Computed values

r²SCAN-L run on B20 PtAl (space group P213), +3.6% uniaxial strain along [111], other dimensions held finished: density of states within about 0.2 eV of the Fermi level = 0.232 states/eV per atom, energy relative to the unstrained cell = 15.32 meV/atom, uniaxial stress, positive in tension = 9.104 GPa
BEEF-vdW run on Pd3S (space group No. 63) finished: density of states within about 0.2 eV of the Fermi level = 0.415 states/eV per atom
r2SCAN meta-GGA run on SrMgCu2 (space group R3m) finished: density of states within about 0.2 eV of the Fermi level = 0.472 states/eV per atom, mean Fermi velocity = 6.205 10⁵ m/s, Drude plasma energy (mean over directions) = 5.191 eV, Drude plasma energy (in the basal plane) = 5.780 eV, resistivity times mean free path, ρλ (mean over directions) = 14.28 10⁻¹⁶ Ω m², resistivity times mean free path, ρλ (in the basal plane) = 12.21 10⁻¹⁶ Ω m²
r2SCAN meta-GGA run on MgScPt (space group No. 107) finished: density of states within about 0.2 eV of the Fermi level = 0.297 states/eV per atom, mean Fermi velocity = 5.746 10⁵ m/s, Drude plasma energy (mean over directions) = 3.894 eV, Drude plasma energy (in the basal plane) = 4.426 eV, Drude plasma energy (along c) = 2.514 eV, resistivity times mean free path, ρλ (mean over directions) = 20.34 10⁻¹⁶ Ω m²